Simulation summary

According to r²SCAN+rVV10//rev-vdW-DF2, the reaction 1/2 [RhCl(CO)2]2(g) + 1/10 Si2H6(g) → Rh(s) + 1/5 SiCl2(g) + 2 CO(g) + 3/5 HCl(g) (remark: this method missed its lab check, putting depositions too far uphill) has an electronic contribution to the reaction energy of 1.75 eV, a free energy change of the reaction at 200 °C, 1 bar of each gas of 0.16 eV, a free energy change of the reaction at 300 °C, 1 bar of each gas of -0.15 eV and a free energy change of the reaction at 400 °C, 1 bar of each gas of -0.45 eV.
At the RPBE//rev-vdW-DF2 level, the reaction Ru(acac)2(CO)2(g) + 2 BH3(g) → Ru(s) + 2 BH2OC(CH3)(CHC(CH3)(O))(g) + 1/2 C2H4(g) + CO2(g) (acac: acetylacetonate) (remark: this method missed its lab check, putting depositions too far uphill) shows an electronic contribution to the reaction energy of -3.94 eV, a free energy change of the reaction at 200 °C, 1 bar of each gas of -4.00 eV, a free energy change of the reaction at 300 °C, 1 bar of each gas of -4.05 eV and a free energy change of the reaction at 400 °C, 1 bar of each gas of -4.09 eV.
At the rev-vdW-DF2 level, the reaction MoO2(acac)2(g) + 2 Si2H6(g) → Mo(s) + 2 CH3CCC(CH3)O(g) + 4 SiO(g) + 7 H2(g) (acac: acetylacetonate) (remark: this method missed its lab check, putting depositions too far uphill) shows an electronic contribution to the reaction energy of 9.66 eV, a free energy change of the reaction at 200 °C, 1 bar of each gas of 2.12 eV, a free energy change of the reaction at 300 °C, 1 bar of each gas of 0.71 eV and a free energy change of the reaction at 400 °C, 1 bar of each gas of -0.69 eV.